| formula | space group | experiment | theory | static relative permittivity |
|---|---|---|---|---|
| calcium titanate | Pna2_1 | CaTiO3 (Pnma): static permittivity 175 | r2SCAN | 96 |
| yttrium titanium tantalate | Pna2_1 | YTiTaO6 (Pbcn): static permittivity 22.1 (ceramic, at microwave frequency) | r2SCAN | 43 |
| Cs4Al2O4(O2) | C2/m | - | r2SCAN0 | 7 |
| Ga4SiSe4 | I-4 | - | HSEsol | 11 |
| FeV3O8 | Amm2 | - | r2SCAN+U, with HSE06's ε∞ | 26 |
| Al2GeTe | I-42d | - | r2SCANh | 12 |
| Ca3GeO | Pnma | - | r2SCAN | 29 |
| triclinic WO3 | P-1 | WO3 (P21/c): static permittivity 300 | r2SCAN | 41 |
| Rb2HfO3 | Pnma | - | r2SCAN0 | 6 |
| Ti5WO13 | P-1 | - | HSE06 | 98 |
| PbSc2O4 | Pnma | - | r2SCANh | 59 |
| wurtz-stannite Ag2CdGeS4 | - | - | r2SCANh | 9 |
| Na3Li2Cu3Ti4O12 | C2/m | - | r2SCANh | 23 |
| Cs2LiTaO4 | Pca2_1 | - | r2SCANh | 10 |
| LiMgAlP2 | I-4 | - | r2SCAN | 10 |
| RhTeI | R3m | - | HSE06+D3 | 13 |